First-principles data

(110)-oriented ordered Ga0.5Al1.5Te3 surface (P1) / r2SCAN+rVV10 (remark: may be polar) / surface energy 0.50 J/m2
(111)-oriented B2 Ca1 Ru2 surface (Fddd) / DFT (r2SCAN) / surface energy 1.50 J/m2